Computed values

According to DFT-r2SCAN, a (11-20)-oriented Ca2P surface (R-3m, no. 166) (slab thickness = 14.6 Å) (remark: doubtful: it includes the strain energy of another functional's geometry) has an E_surf of 0.72 J/m².
According to DFT-PBE, RuCo3 (Pm-3m, no. 221) has a V/N of 11.4 A^3/atom.
According to DFT-PBEsol, Ge6Si (C2/m) has a calculated largest eigenvalue gap in the neighborhood of the Fermi level of 0.233 eV and a calculated highest occupied to lowest unoccupied eigenvalue gap of 0.233 eV.
At the DFT (LDA) level, a (111)-oriented fluorite-type BaCl2 surface (slab thickness = 4.2 Å) shows a calculated band gap Eg of 5.08 eV.